Formula; Symmetry; lab value; Functional; Result
B2 MgAg; -; a = 3.31 Å (β', powder, 295 K, slightly Ag-rich, 17.34 wt% Mg, X-ray diffraction), density = 6.111 g/cm³ (beta', single crystal, 77 K); DFT (PBEsol); "a-axis lattice constant 3.281 Å; crystallographic density Dx 6.215 g/cm^3; average nearest-neighbor distance ⟨dNN⟩ 2.841 Å; average bond length from Ag to its 8 closest atoms 2.841 Å"
ZrCu2Zn; Fm-3m; -; r2SCAN+rVV10; "near-Fermi-level density of states (DOS, window half-width ≈ 0.2 eV) 0.307 states/eV per atom; average electron speed at the Fermi level 5.950 10⁵ m/s"